Simulation summary

oxidative addition of the H3Si–OH bond to Al(OH) | OrbMol (a learned potential, on PBE0 structures) | complex binding energy 28.47 kJ/mol | barrier to insertion 56.39 kJ/mol | energy change of the reaction -113.70 kJ/mol
the insertion of GaH into H3Ge-Cl | CCSD(T) at the basis limit | complex binding energy 19.84 kJ/mol | barrier to insertion 41.56 kJ/mol | energy change of the reaction -154.03 kJ/mol
the insertion of GeH(CH3) into H3Sn-Cl | ωB97M-V (Psi4) | complex binding energy 36.99 kJ/mol | energy change of the reaction -166.02 kJ/mol
oxidative addition of the H3Si–NH2 bond to SiH2 | OrbMol (a learned potential, on PBE0 structures) | complex binding energy 93.59 kJ/mol | barrier to insertion -47.72 kJ/mol | energy change of the reaction -210.39 kJ/mol
oxidative addition of the H3Sn–OH bond to SnCl2 | CCSD(T) (PySCF, jul-cc-pV(D+d)Z) | complex binding energy 97.13 kJ/mol | barrier to insertion 25.27 kJ/mol | energy change of the reaction -33.92 kJ/mol
the insertion of AlF into H3Ge-Cl | MP2 (PySCF) | complex binding energy 14.64 kJ/mol | barrier to insertion 67.42 kJ/mol | energy change of the reaction -179.36 kJ/mol
oxidative addition of the ClH2Si–OCH3 bond to Al(SiH3) | OrbMol (a learned potential, on PBE0 structures) | complex binding energy 26.90 kJ/mol | barrier to insertion 17.86 kJ/mol | energy change of the reaction -137.87 kJ/mol
oxidative addition of the H3Sn–NH2 bond to SnCl2 | CCSD(T) (PySCF, jul-cc-pV(D+d)Z) | complex binding energy 111.82 kJ/mol | barrier to insertion 33.09 kJ/mol | energy change of the reaction -36.69 kJ/mol
oxidative addition of the H3Si–NH2 bond to GeH2 | r2SCAN (PySCF) | complex binding energy 86.72 kJ/mol | barrier to insertion -15.22 kJ/mol | energy change of the reaction -120.56 kJ/mol
the insertion of AlI into H3Sn-Cl | MP2 (Psi4) | complex binding energy 24.80 kJ/mol | barrier to insertion 14.92 kJ/mol | energy change of the reaction -185.64 kJ/mol
H3Si–I bond activation via GaF insertion | OrbMol (a learned potential, on PBE0 structures) | complex binding energy 18.24 kJ/mol | barrier to insertion 109.03 kJ/mol | energy change of the reaction -44.98 kJ/mol
ClH2Si–Cl bond activation via Al(CH3) insertion | OrbMol (a learned potential, on PBE0 structures) | complex binding energy 10.64 kJ/mol | barrier to insertion 37.88 kJ/mol | energy change of the reaction -171.91 kJ/mol
oxidative addition of the H3Si–PH2 bond to C(OH)(OCH3) | MP2 (PySCF) | complex binding energy 11.51 kJ/mol | barrier to insertion 47.07 kJ/mol | energy change of the reaction -126.12 kJ/mol
oxidative addition of the H3Ge–NHSiH3 bond to Al(CH3) | OrbMol (a learned potential, on PBE0 structures) | complex binding energy 25.16 kJ/mol | barrier to insertion 21.60 kJ/mol | energy change of the reaction -223.24 kJ/mol
oxidative addition of the H3Si–AsH2 bond to CF(OCH3) | OrbMol (a learned potential, on PBE0 structures) | complex binding energy 10.13 kJ/mol | barrier to insertion 55.35 kJ/mol | energy change of the reaction -121.62 kJ/mol
oxidative addition of the H3Ge–OH bond to Al(NH2) | OrbMol (a learned potential, on PBE0 structures) | complex binding energy 25.92 kJ/mol | barrier to insertion -4.46 kJ/mol | energy change of the reaction -221.38 kJ/mol